DD-PBE0 + transition-state theory with r2SCAN prefactors gives interstitial H in amorphous In-Sn oxide (In:Sn = 5:1) (155-atom sample no. 5) (remark: a learned potential made the glass; the activation energy is too high, to judge by measurements on In-Ga-Zn oxides) an activation energy of the defect's diffusivity (charge +1, 100 to 400 °C) of 1.21 eV and a log10 of the diffusivity's Arrhenius prefactor in cm²/s (charge +1, 100 to 400 °C) of -2.3.